Computed values

Q: What does r²SCAN+D3(BJ) give for monoclinic HfSn2GeN4 (space group Cm, no. 8)?
A: The directionally averaged hole effective mass (harmonic mean) is 0.511 m_0.